First-principles data

We ran EAM (force field) on hexagonal AlNi₅ [P-62m] (remark: without LO-TO splitting) and found that its highest phonon wavenumber at q = 0 (without LO–TO splitting) is 359 cm^-1.
When Mg3Ir2RhIn3 [P-62m] is calculated with SevenNet-0 (machine-learned potential) (remark: without LO-TO splitting), the highest phonon wavenumber at q = 0 (without LO–TO splitting) is 225 cm^-1.
When tetragonal Al₄InIr₅ [P4/mmm] is calculated with DFT-PBEsol (remark: without LO-TO splitting), the highest phonon wavenumber at q = 0 (without LO–TO splitting) is 444 cm^-1.
We ran DFT-PBEsol on tetragonal Br₂Cl₄PtTl₂ [I4/mmm] (remark: without LO-TO splitting) and found that its highest phonon wavenumber at q = 0 (without LO–TO splitting) is 336 cm^-1.
When orthorhombic Ni₈Si₂Zn [Immm] is calculated with MACE-MPA-0 (machine-learned potential) (remark: without LO-TO splitting), the highest phonon wavenumber at q = 0 (without LO–TO splitting) is 355 cm^-1.
When tetragonal AlIn₄N₅ [I-4m2] is calculated with MACE-MPA-0 (machine-learned potential) (remark: without LO-TO splitting), the highest phonon wavenumber at q = 0 (without LO–TO splitting) is 642 cm^-1.
We ran PET-MAD-S 1.6 (machine-learned potential) on tetragonal HfPd₄Zn₅ [P4/mmm] (remark: without LO-TO splitting) and found that its highest phonon wavenumber at q = 0 (without LO–TO splitting) is 200 cm^-1.
We ran DFT-PBEsol on orthorhombic Al₂As₃Ga [Pmn2₁] (remark: without LO-TO splitting) and found that its highest phonon wavenumber at q = 0 (without LO–TO splitting) is 373 cm^-1.
When trigonal AcCuO₆Te [P312] is calculated with MACE-MPA-0 (machine-learned potential) (remark: without LO-TO splitting), the highest phonon wavenumber at q = 0 (without LO–TO splitting) is 646 cm^-1.
We ran EAM (force field) on tetragonal Pd₄Ti [I4/m] (remark: without LO-TO splitting) and found that its highest phonon wavenumber at q = 0 (without LO–TO splitting) is 245 cm^-1.
When tetragonal AuMn₂Zr₃ [P4/mmm] is calculated with DFT-PBEsol (remark: without LO-TO splitting), the highest phonon wavenumber at q = 0 (without LO–TO splitting) is 240 cm^-1.
When monoclinic Al₃As₃InSb [Cm] is calculated with PET-MAD-S 1.6+D3(BJ) (machine-learned potential) (remark: without LO-TO splitting), the highest phonon wavenumber at q = 0 (without LO–TO splitting) is 367 cm^-1.
When cubic AlCuNiTi [F-43m] is calculated with EAM (force field) (remark: without LO-TO splitting), the highest phonon wavenumber at q = 0 (without LO–TO splitting) is 252 cm^-1.
We ran DFT-PBEsol on tetragonal Nb₄Ta [I4/m] (remark: without LO-TO splitting) and found that its highest phonon wavenumber at q = 0 (without LO–TO splitting) is 188 cm^-1.
We ran DFT-PBEsol on trigonal AgAl₅ [P-3m1] (remark: without LO-TO splitting) and found that its highest phonon wavenumber at q = 0 (without LO–TO splitting) is 316 cm^-1.
We ran DFT-PBEsol on monoclinic O₄TaTi [P2/c] (remark: without LO-TO splitting) and found that its highest phonon wavenumber at q = 0 (without LO–TO splitting) is 729 cm^-1.